Computed values

alpha-Al2O3 (R-3c), interstitial Pt, charge -1, spin 1/2, about C1 symmetry, nucleus: O with 3 Al at 1.77 to 1.95 Å, 2.68 Å from the atom with the most spin | DFT-HSE06 (remark: this charge is never the stable one) | ¹⁷O isotropic hyperfine coupling constant -38.5 MHz | anisotropic part b of the ¹⁷O hyperfine interaction (A∥ = a_iso + 2b) -3.00 MHz | CQ(¹⁷O) 1.79 MHz | quadrupole asymmetry parameter 0.73 | spin density integrated over the atom's Voronoi cell 0.021 electrons | site-projected net spin of s character (PAW sphere) 0.004 electrons
baddeleyite-type HfO2, Si–Zr defect pair (Si_Hf–Zr_Hf), charge +1, spin 1/2, about C1 symmetry, nucleus: O with 3 Hf at 2.04 to 2.14 Å, 2.7 Å from the atom with the most spin | DD-PBE0 on HSE06 geometries | ¹⁷O isotropic hyperfine coupling constant -5.48 MHz | anisotropic part b of the ¹⁷O hyperfine interaction (A∥ = a_iso + 2b) -5.37 MHz | CQ(¹⁷O) 0.57 MHz | spin density integrated over the atom's Voronoi cell 0.030 electrons